According to DFT-r2SCAN, wurtzite AlN with La on 8.33% of the cation sites ((0001) film at 0% biaxial strain, one quasi-random Al44La4N48 cell) (remark: the same calculation in r2SCAN+rVV10 missed its lab check) has a high-frequency dielectric constant perpendicular to the c axis of 4.65 and a high-frequency dielectric constant parallel to the c axis of 4.80.
According to scalar-relativistic r²SCAN, the calcium–lutetium neutral-atom pair in isolation (lowest electronic state found, positive if the Lu end is positive) has a net electric dipole at a pair distance of 1.3 Å of -0.77 D, a net electric dipole at a pair distance of 1.4 Å of -1.08 D, a net electric dipole at a pair distance of 1.5 Å of -1.39 D, a net electric dipole at a pair distance of 1.6 Å of -1.64 D, a net electric dipole at a pair distance of 1.8 Å of -2.19 D and a net electric dipole at a pair distance of 2 Å of -6.03 D.
At the RPBE//rev-vdW-DF2 level, RuO(CH2CHCH2)* → Ru(CH2CHCH2)* + O* on Ru(0001) (remark: this method puts whole depositions too far uphill) shows a reaction energy E_rxn, non-interacting separate adsorbates of -0.63 eV.
According to rev-vdW-DF2, the reaction AlH3Cl* + Cu* → AlH2Cl* + CuH* on Cu(111) (remark: the saddle is only one stage's, and another may be higher; DFT didn't follow the whole path) has a r(Al···H) of the scissile bond in the transition structure of 2.52 Å, a transition-state H–Cu distance for the bond being formed of 1.73 Å, a TS imaginary mode frequency with a frozen slab (absolute value) of 158 cm^-1, a net Bader charge of the adsorbate at the transition state of 0.15 e and a ΔZPE‡ (forward) of -0.09 eV.